Computed values

At the PBEsol level, MgZn3Se4 (P-43m) shows a hole effective mass (harmonic mean over directions) of 0.274 m_0, a G<sub>VRH</sub> of 23.85 GPa, a Young's modulus (Voigt–Reuss–Hill average) of 63.25 GPa, a maximum phonon frequency at Γ (simulation cell) of 298.3 cm-1, a ΔH<sub>mix</sub> relative to ZnSe (F-43m) and MgSe (F-43m) of 12.61 meV/atom and a polycrystalline Poisson's ratio ν (Hill average) of 0.326.
At the SCAN level, Ge substituting for Sb (next to 1 Al and 3 Ga) in Ga2AlPSb2 (P3m1) (1 in 8) shows a D(E) averaged from about 0.4 eV below to about 0.4 eV above E<sub>F</sub> of 0.149 states/eV per atom.
At the LAK level, Ba<sub>2</sub>SnTiO<sub>6</sub> (No. 99) (remark: doubtful: it includes the strain energy of another functional's geometry) shows an E<sub>form</sub> of -3.0 eV atom⁻¹.
According to r2SCAN+rVV10, the (110) surface of Hf<sub>3</sub>TiCN<sub>3</sub> (No. 99) (t<sub>film</sub> = 11.3 Å) (remark: doubtful) has a D(E) averaged from about 0.2 eV below to about 0.2 eV above E<sub>F</sub> of 0.295 states/eV per atom.
According to PBEsol, GeSn<sub>2</sub>SiO<sub>8</sub> (No. 10) has an average electron effective mass of 0.23 m_0.
According to PW91, the (10-10) surface of GaSc<sub>2</sub>N<sub>3</sub> (No. 164) (t<sub>film</sub> = 8.2 Å) has a calculated E<sub>g</sub> (direct) of 0.955 eV.
According to PBE, the (11-20) surface of WC-type TaC (No. 187) (t<sub>film</sub> = 6.1 Å) has an average nearest-neighbor distance ⟨d<sub>NN</sub>⟩ of 2.123 Å, a film thickness t from the outermost nuclear positions of 4.352 Å and a separation of the closest pair of atoms of 2.049 Å.
At the PBE level, the (100) surface of C49 TiSi<sub>2</sub> (No. 63) (t<sub>film</sub> = 3.5 Å) shows a D(E) averaged from about 0.2 eV below to about 0.2 eV above E<sub>F</sub> of 1.164 states/eV per atom.
At the PW91 level, the (110) surface of TiMg (No. 221) (t<sub>film</sub> = 14.1 Å) shows a D(E) averaged from about 0.2 eV below to about 0.2 eV above E<sub>F</sub> of 1.385 states/eV per atom.
According to PBE, substitutional Fe on the Co site in MnCoSb<sub>4</sub> (No. 10) (1/4 substitution) has a D(E) averaged from about 0.4 eV below to about 0.4 eV above E<sub>F</sub> of 0.553 states/eV per atom, an electron spin polarization in an energy window around E<sub>F</sub> of -39.59 %, a total spin magnetic moment of the cell of 9.152 Bohr magnetons and a largest on-site spin moment of 2.372 Bohr magnetons.
At the HSE03 level, a sheet of MgZnCl<sub>4</sub> shows an ionisation energy of 8.7 eV.
At the PBEsol level, the (110) surface of cubic diamond (C) (slab thickness 10.1 Å, H-passivated) shows a surface formation energy with respect to the bulk and H<sub>2</sub> molecules of -0.794 J/m^2.